DFT results

CsHoO$_{8}$P$_{2}$Rb$_{2}$ (P-3m1) | r2SCAN meta-GGA | V/N 16.5 Å³ per atom
BaO$_{9}$Si$_{4}$ (P321) | r2SCAN meta-GGA | magnetization M 0.00 μ_B/atom
Nb$_{3}$TaTe$_{8}$ (P-6m2) | r2SCAN meta-GGA | principal plasma energy ratio ħω_p,mid/ħω_p,max 1 | solar-weighted absorptance of a planar surface 63 % | visible light transmittance of a film 10 nm thick 32 % | localized surface plasmon resonance quality factor −ε$_{1}$/ε$_{2}$ at 633 nm 0.00 | reflectivity R(λ = 633 nm) 38 % | polarization contrast in reflectance at 633 nm 3 points
NiTi2(PO4)3 (R-3c) | r2SCAN+U | density 3.35 g/cc | E$_{compound}$ − E$_{competing}$ phases 28 meV atom⁻¹